First-principles data

orthorhombic K4BiSbO5 [Amm2]; SCAN (remark: doubtful: it includes the strain energy of another functional's geometry); enthalpy of mixing ΔH_mix from the Amm2 end members K4Sb2O5 and K4Bi2O5 25.07 meV/atom